Calculated properties

formula, space group, system, theory, remark, result
zinc blende GaAs, "F-43m, #216", interstitial oxygen, hybrid DFT (HSE06), further charges may be stable, ε(0/2−) − Ev 1.23 eV; Ec − ε(0/2−) 0.12 eV
monoclinic Bi2BaB4O10, "P21/c, #14", "vanadium substitutional on bismuth, Wyck. 4e, frac. coords [0.27, 0.65, 0.63]", r2SCAN with HSE06 band edges, -, ε(2+/1+) − Ev 2.10 eV; Ec − ε(2+/1+) 2.60 eV; ε(1+/0) − Ev 2.19 eV; Ec − ε(1+/0) 2.50 eV; ε(0/1−) − Ev 3.29 eV; Ec − ε(0/1−) 1.41 eV
monoclinic CuLaSe2, "P21/c, #14", interstitial hydrogen, hybrid DFT (HSE06), -, ε(1+/1−) − Ev 0.75 eV; Ec − ε(1+/1−) 0.97 eV
orthorhombic CrMgO4, "Cmcm, #63", "oxygen monovacancy, 8f site at (0, 0.25, 0.04)", r2SCAN with HSE06 band edges, further charges may be stable, ε(1+/0) − Ev 2.49 eV; Ec − ε(1+/0) 1.30 eV
BaSi(PO4)2, C2/m, Nb on Si's site, r2SCAN with HSE06 band edges, -, ε(1+/0) − Ev 3.66 eV; Ec − ε(1+/0) 3.74 eV; ε(0/1−) − Ev 5.38 eV; Ec − ε(0/1−) 2.02 eV; ε(1−/2−) − Ev 6.20 eV; Ec − ε(1−/2−) 1.19 eV
chalcopyrite AlGaP2, -, aluminum self-interstitial, hybrid DFT (HSE06), -, ε(3+/1+) − Ev 0.75 eV; Ec − ε(3+/1+) 1.53 eV
BiSb3Te6, Cm, "Te on Sb's site, site 2a at 0.5 0 0.5", hybrid DFT (HSE06), -, ε(1+/0) − Ev 0.36 eV; Ec − ε(1+/0) 0.15 eV; ε(0/1−) − Ev 0.38 eV; Ec − ε(0/1−) 0.14 eV
orthorhombic Ge2SeS, "Pmc21, #26", fluorine substitutional on sulfur, hybrid DFT (HSE06), -, ε(1+/1−) − Ev 0.94 eV; Ec − ε(1+/1−) 0.62 eV
trigonal CuYTe2, "P3m1, #156", "tellurium monovacancy, Wyckoff position 1b at (1/3, 2/3, 0.75)", DD-RSH-CAM, further charges may be stable, ε(2+/0) − Ev 0.22 eV; Ec − ε(2+/0) 0.98 eV
monoclinic Cu2SiTe3, "Cc, #9", silicon self-interstitial, hybrid DFT (HSE06), -, ε(1−/2−) − Ev 0.81 eV; Ec − ε(1−/2−) 0.06 eV
insoluble anhydrite (CaSO4), -, gadolinium substitutional on calcium, r2SCAN with HSE06 band edges, 4f levels left out, ε(1+/1−) − Ev 5.29 eV; Ec − ε(1+/1−) 2.81 eV; ε(1−/3−) − Ev 6.04 eV; Ec − ε(1−/3−) 2.05 eV
triclinic RbZn2HP2O8, "P-1, #2", hydrogen monovacancy, r2SCAN with HSE06 band edges, -, ε(1+/0) − Ev 0.64 eV; Ec − ε(1+/0) 5.31 eV; ε(0/1−) − Ev 1.71 eV; Ec − ε(0/1−) 4.25 eV
marcasite-type FeSe2, Pnnm, interstitial H, hybrid DFT (HSE06), -, ε(1+/1−) − Ev 1.08 eV; Ec − ε(1+/1−) 0.51 eV
monoclinic CuNdS2, "P21/c, #14", interstitial hydrogen, DD-RSH-CAM, 4f levels left out, ε(1+/1−) − Ev 1.41 eV; Ec − ε(1+/1−) 0.92 eV
Sr2MgUO6, P21/c, Mg vacancy, hybrid DFT (HSE06), -, ε(0/2−) − Ev 1.00 eV; Ec − ε(0/2−) 3.04 eV
tetragonal SnIn2ZnP4, "I-42m, #121", zinc monovacancy, hybrid DFT (HSE06), further charges may be stable, ε(2+/2−) − Ev 0.54 eV; Ec − ε(2+/2−) 0.92 eV
orthorhombic Cu4Bi4S9, "Pnma, #62", "bromine substitutional on sulfur, 4c site (0.03, 0.25, 0.88)", DD-RSH-CAM, -, ε(1+/0) − Ev 1.73 eV; Ec − ε(1+/0) 0.00 eV
fluorite CaF2, -, interstitial copper, r2SCAN with HSE06 band edges, -, ε(3+/2+) − Ev 0.38 eV
orthorhombic Pt3Ta2Se8, "Pbam, #55", tantalum monovacancy, hybrid DFT (HSE06), -, ε(1+/0) − Ev 0.32 eV; Ec − ε(1+/0) 0.85 eV; ε(0/1−) − Ev 0.69 eV; Ec − ε(0/1−) 0.48 eV
RuMo2Se4, P-1, interstitial H, DD-RSH-CAM, -, ε(1+/0) − Ev 0.56 eV; Ec − ε(1+/0) 0.34 eV
wolframite TaInO4, -, tungsten substitutional on tantalum, r2SCAN with HSE06 band edges, -, ε(1+/0) − Ev 4.16 eV; Ec − ε(1+/0) 1.14 eV; ε(0/1−) − Ev 4.66 eV; Ec − ε(0/1−) 0.64 eV; ε(1−/2−) − Ev 5.23 eV; Ec − ε(1−/2−) 0.07 eV
rock salt PbTe, "Fm-3m, #225", cobalt substitutional on lead, hybrid DFT (HSE06), further charges may be stable, ε(0/1−) − Ev 0.91 eV; Ec − ε(0/1−) 0.24 eV
trirutile-type Ta2MgO6, -, tungsten substitutional on tantalum, r2SCAN with HSE06 band edges, -, ε(2−/3−) − Ev 4.38 eV; Ec − ε(2−/3−) 0.03 eV
monoclinic HfO2, -, interstitial gold, r2SCAN with HSE06 band edges, further charges may be stable, ε(3+/1+) − Ev 2.13 eV; Ec − ε(3+/1+) 3.56 eV